MACE-MPA-0 (machine-learned potential) gives Zn$_3$Au$_2$Cu$_{16}$Pt$_3$ (space group #1) (pair in the middle configuration) an E(pair) − E(isolated defects) of -0.096 eV.
DFT (r2SCAN) gives a neutral Zn vacancy in Mg5Zn (space group R32) (48-atom cell) an avg. 1NN radial relaxation around the defect (+ outward, − inward) of 0.027 Å and a max. displacement of host atoms of 0.031 Å.
DFT-LDA gives Al$_6$AuLa (space group #123) a density of states N(E) averaged over approximately E$_F$ ± 0.4 eV of 0.330 states/eV per atom.
DFT (r2SCAN) predicts that Ti$_2$ZrHfC$_2$N$_2$ (space group #12) has a density of states N(E) averaged over approximately E$_F$ ± 0.4 eV of 0.319 states/eV per atom and a formation energy referenced to the R-3m phases of HfTi$_3$C$_2$N$_2$ and HfZr$_3$C$_2$N$_2$ of 39.65 meV per atom.
DFT (PBEsol) gives AuK$_4$Br$_2$Cl (space group #10) a formation enthalpy of -1.42 eV atom⁻¹.
DFT (r2SCAN) gives Ag4Sb3AsSe4 (space group Pm) a R(589 nm) of 35.38 %, an optical constant n at 589 nm of 3.552, an optical extinction coefficient at a wavelength of 589 nm of 1.125, an optical constant n at 193 nm of 1.921 and an optical extinction coefficient at a wavelength of 193 nm of 1.711.
EAM (force field) gives PdCoFe$_{10}$ (space group #12) an aggregate shear-wave velocity V$_S$ of 3.001 km s⁻¹ and a θ$_D$^el of 438.3 K.
DFT (r2SCAN) gives a neutral copper vacancy in CuSr$_2$F$_6$ (space group #64) (cell size N$_{atoms}$ = 36) (remark: doubtful: the moment doesn't fit the electron count, so bands are partly filled on this k-mesh) a net spin magnetization integrated over the cell of 3.896 μ_B and a maximum spin magnetic moment on a single atom of 1.077 μ_B.
DFT-LDA gives Ag$_3$RbCs$_2$As$_2$ (space group #166) a formation energy referenced to the R-3m phases of Cs$_3$Ag$_3$As$_2$ and Rb$_3$Ag$_3$As$_2$ of 24.37 meV per atom.
mBEEF predicts that carbon substituting for nitrogen (site 5 of 7) in TiZr$_3$Hf$_3$N$_7$ (space group #107) (14.3% C doping) has a density of states N(E) averaged over approximately E$_F$ ± 0.4 eV of 0.324 states/eV per atom.
PBEsol+DMFT predicts that the (11-20) NiPd$_2$Co$_2$ surface (space group #160) (3.9 Å thin film) has a maximum dynamically screened moment of a d shell in the paramagnetic state of 1.705 μ_B, a largest instantaneous d-shell magnetic moment of 1.939 μ_B and a quasiparticle mass enhancement factor m*/m$_b$ of 4.040.
hybrid DFT (HSE06) predicts that a neutral Ta-on-W antisite in Ta3W2 (space group I4/mmm) (25-atom cell) has a density of states N(E) averaged over approximately E$_F$ ± 0.4 eV of 0.788 states/eV per atom.